1. dissociation of adsorbed CHCHCHC into adsorbed CCHCHC and H on Pt(111): harmonic transition-state theory on rev-vdW-DF2 (remark: this method missed its lab check on barriers) base-10 logarithm of the forward reaction rate constant in s⁻¹ at 200 °C 9.1, base-10 logarithm of the forward reaction rate constant in s⁻¹ at 300 °C 9.7, base-10 logarithm of the forward reaction rate constant in s⁻¹ at 400 °C 10.2, 300 °C reverse rate constant per site at unit coverages, log10(k/s⁻¹) 7.2
2. reaction ZrCp2Cl2* + AlH3* → ZrCp2Cl* + AlH3Cl* on Al-terminated D023-ZrAl3(110): harmonic transition-state theory on optB88-vdW//rev-vdW-DF2 (remark: the same calculation in rev-vdW-DF2 missed its lab check on barriers) log10 of the forward rate constant in site⁻¹ s⁻¹ at 200 °C and unit coverages 5.2, log10 of the forward rate constant in site⁻¹ s⁻¹ at 300 °C and unit coverages 6.3, log10 of the forward rate constant in site⁻¹ s⁻¹ at 400 °C and unit coverages 7.1, 300 °C reverse rate constant per site at unit coverages, log10(k/s⁻¹) 5.3